According to PBEsol+D3(BJ), magnesium zinc oxide (MgZnO2) (P3m1) (P3m1 order with 50% unlike pairs) (remark: doubtful: it includes the strain energy of another functional's geometry) has a total energy with respect to the P3m1 configuration with 33% unlike-atom pairs of -2.854 meV/atom.